First-principles data

MgIn2Ga6 in P6/mmm was studied in r²SCAN, where its states at the Fermi level per eV per atom of its element (In 5s) equals 0.10, its states at the Fermi level per eV per atom of its element (In 5p) equals 0.38, its states at the Fermi level per eV per atom of its element (Ga 4s) equals 0.091 and its states at the Fermi level per eV per atom of its element (Ga 4p) equals 0.40.
Within r2SCAN+rVV10, C12H17NO4 in C2/c is found to have an energy above hull of 145 meV/atom, a cohesive energy of 4.70 eV/atom and a density of 1.36 g/cm³.
Within r2SCAN+rVV10, HgNpSnBr6 in P312 is found to have a mean Bader basin volume (Hg) of 41.8 Å³, a mean Bader basin volume (Np) of 19.9 Å³, a mean Bader basin volume (Sn) of 23.6 Å³ and a mean Bader basin volume (Br) of 41.0 Å³.
Sc2Nb3Si3 in Amm2 was studied in r²SCAN, where its reflectance (450 nm) equals 48 %, its reflectance (550 nm) equals 52 %, its reflectance (633 nm) equals 54 % and its reflectance (650 nm) equals 54 %.